compound; space group; case; functional; remark; result; experiment
Cu2Sn3; -; (0001) film, approx. thickness 13 Å, Al instead of the outermost Sn; DFT (LDA); doubtful; N(E) within ~0.2 eV of EF 0.523 states/eV per atom; -
HfZr2TiTe8; #10; sheet, thickness of 2 layers; rVV10; -; energy of cleavage 0.5 J/m2; -
(110) Rh8Cu surface; #139; t_film = 11.3 Å; r2SCAN+SOC; -; N(E) within ~0.2 eV of EF 1.591 states/eV per atom; -
NpOI; #129; sheet, thickness of 3 layers; rVV10; -; net spin moment 1.3 μ_B/atom; -
Sc2Rh5GaB2; #127; Al_B center, 1 of 8 replaced; DFT-PBEsol; -; ΔE_sub 1.0 eV; -
(010) MgY3Ir2RhZn2 surface; #38; t_film = 12.3 Å; DFT-HSE06; doubtful: it includes the strain energy of another functional's geometry; γ_surf 1.4 J/m2; -
(100) HfCu2Si2 surface; #139; t_film = 5.5 Å; DFT (LDA); doubtful: it includes the strain energy of another functional's geometry; γ_surf 2.2 J/m2; -
ZrSnSe4; -; sheet; r2SCAN+rVV10; -; IP 6.4 eV; -
CaTiIr2Ge; #119; v_Ti^{0} center, 25 atoms per supercell, pure elements as reference; PET-OMAD-S (machine-learned potential); -; defect formation enthalpy ΔHf 2.5 eV; -
As2S3; #62; Ge_As center (5-fold site), 12.5% Ge doping; HSE06+D3(BJ); -; "calculated largest Eg near the Fermi energy 0.667 eV; calculated energy gap between occupied and unoccupied states 0.000 eV"; undoped As2S3 (monoclinic, P21/c): band gap = 2.5 eV
Pd3NiSe8; #12; sheet, 1 ML; DFT-r2SCAN; -; calculated minimum vertical band gap 1.056 eV; -
Y4CTe2; C2/m; -; MS-PBEl; doubtful: the average over energy may be far from the value at the Fermi level itself, and can even change the other way; N(E) within ~0.2 eV of EF 0.576 states/eV per atom; -